Simulation summary

ordered TiVSi1.5Ge0.5 (Pm, monoclinic) by r2SCAN+rVV10 → D(E) averaged from about 0.2 eV below to about 0.2 eV above EF 0.637 states/eV per atom
ordered Ta0.5Nb0.5 (Cmmm, orthorhombic), [010], [001] shear strain component = +0.75% by DFT-PBEsol → D(E) averaged from about 0.2 eV below to about 0.2 eV above EF 1.381 states/eV per atom, average band velocity magnitude at EF 5.444 10⁵ m/s, strain-induced change in total energy 0.157 meV per atom, shearing stress (τ) 0.430 GPa
AuCuO2 (R-3m, rhombohedral) by revTPSS → D(E) averaged from about 0.2 eV below to about 0.2 eV above EF 0.478 states/eV per atom, average band velocity magnitude at EF 3.371 10⁵ m/s
SnZrP2Cl2, 2D slab, at the lattice parameters of ZrTiP2Cl2 by DFT-r2SCAN → D(E) averaged from about 0.2 eV below to about 0.2 eV above EF 0.264 states/eV per atom
FeSi-type cobalt monogermanide by DFT-PBE → D(E) averaged from about 0.2 eV below to about 0.2 eV above EF 0.376 states/eV per atom, maximum atom-resolved spin moment 0.000 μ_B
WZr4C5 (R-3m, rhombohedral) by DFT-PBE → D(E) averaged from about 0.2 eV below to about 0.2 eV above EF 0.235 states/eV per atom
Na3Sb (sodium antimonide) (Pmm2, orthorhombic) by DFT-PBEsol → D(E) averaged from about 0.2 eV below to about 0.2 eV above EF 0.227 states/eV per atom
ordered Hf0.5Ti0.5N (P-6m2, hexagonal) by DFT-PBEsol → D(E) averaged from about 0.2 eV below to about 0.2 eV above EF 0.273 states/eV per atom, average band velocity magnitude at EF 4.230 10⁵ m/s